When Y7Mn8VTe8O48 [P-1] is calculated with r²SCAN+U, the density is 5.47 g/cm³ and the energy above competing phases is 28 meV/atom.
When the (110) surface of BaGaN [Cmcm] is calculated with r2SCAN meta-GGA, the work function is 1.8 eV.